Calculated properties

vanadium disulfide (VS₂), ultrathin sheet by r²SCAN -> net magnetization 0.33 μB per atom
H3 O3 Pr1 [P6₃/m], (0001) surface, 7.5-Å-thick slab by GGA-PBE -> workfunction 2.64 eV